Computed values

TaWS4, sheet, -1.5% biaxial strain in its plane by PET-OMAD-S (machine-learned potential) → energy difference ΔE with respect to the unstrained lattice 6.430 meV atom⁻¹, average in-plane stress (tensile positive) -2.346 N/m
NaMnO2 (space group P-1), +1% [001] uniaxial strain, lateral dimensions fixed by HSE03 (remark: doubtful: it includes the strain energy of another functional's geometry) → energy difference ΔE with respect to the unstrained lattice 2.298 meV atom⁻¹
MoGeSi (space group Cmmm), -2.4% uniaxial deformation along [001] by PET-MAD-S 1.6 (machine-learned potential) → energy difference ΔE with respect to the unstrained lattice 10.55 meV atom⁻¹, uniaxial tensile stress (negative in compression) -9.922 GPa
PtCd2Zn (space group P4/mmm), -1% uniaxial deformation along [001] by optB88-vdW (remark: doubtful) → energy difference ΔE with respect to the unstrained lattice 0.741 meV atom⁻¹
Mg5ZnO6 (space group C2/m), (001) biaxial strain, ε = -2.4% by PET-OMAD-S (machine-learned potential) → energy difference ΔE with respect to the unstrained lattice 12.02 meV atom⁻¹, mean in-plane normal stress in the tension-positive convention -8.874 GPa
Fe7Ni (space group Im-3m), (111) biaxial strain, ε = +0.8% by CHGNet 0.3.0 (machine-learned potential) → energy difference ΔE with respect to the unstrained lattice 1.068 meV atom⁻¹, mean in-plane normal stress in the tension-positive convention 1.635 GPa
ordered Si0.5Ge0.5 (space group P3m1), +1% uniaxial deformation along [0001] by r²SCAN → energy difference ΔE with respect to the unstrained lattice 1.246 meV atom⁻¹, uniaxial tensile stress (negative in compression) 1.717 GPa
In2AlP2Sb (space group Imm2), (001) biaxial strain, ε = -3% by GGA-PBEsol → energy difference ΔE with respect to the unstrained lattice 14.44 meV atom⁻¹, mean in-plane normal stress in the tension-positive convention -2.889 GPa
Sn2HfTiO6 (space group Amm2), -2.4% uniaxial deformation along [001] by PET-MAD-S 1.6 (machine-learned potential) → energy difference ΔE with respect to the unstrained lattice 2.750 meV atom⁻¹, uniaxial tensile stress (negative in compression) -2.718 GPa
TiO2 (space group P3121), +2.4% biaxial strain in the (0001) plane by GGA-PBEsol → energy difference ΔE with respect to the unstrained lattice 4.620 meV atom⁻¹, mean in-plane normal stress in the tension-positive convention 1.673 GPa
Si5P6O25 (space group R-3), (0001) biaxial strain, ε = +1.2% by GGA-PBE → energy difference ΔE with respect to the unstrained lattice 1.325 meV atom⁻¹, mean in-plane normal stress in the tension-positive convention 1.521 GPa
cubic La2O3 (space group Ia-3), (111) in-plane biaxial strain of +2.4%, no out-of-plane cell relaxation by PET-MAD-S 1.6 (machine-learned potential) → energy difference ΔE with respect to the unstrained lattice 15.24 meV atom⁻¹, mean in-plane normal stress in the tension-positive convention 5.263 GPa